Simulation summary

Formula & Symmetry & Case & Method & Result \\
\hline
Ta₁₁MoIr₁₂ & Cm & - & r2SCAN+SOC & DOS near E_F (about ±0.4 eV) 0.717 states/eV per atom \\
Ba₃Ti₂MnO₉ & P3̄m1 & neutral antisite Mn on the Ti sublattice, supercell of 45 atoms & PBEsol & net spin magnetic moment per cell 12 μ_B; largest local spin magnetic moment μ_spin 2.399 μ_B \\
InAlBSb₃(010) surface & Imm2 & thickness t = 8.3 Å & PBEsol & DOS near E_F (about ±0.2 eV) 0.189 states/eV per atom \\
Mg₅NbO₆ & C2/m & - & r2SCAN & DOS near E_F (about ±0.4 eV) 0.568 states/eV per atom \\